DFT results

rhombohedral Zn₃Mg₂S₄Te [#160], (0001) plane strained biaxially by -0.75% by DFT (PBEsol) (remark: doubtful: the gap is so narrow that the bands may be crossed or inverted) => theoretical min. direct gap 0.071 eV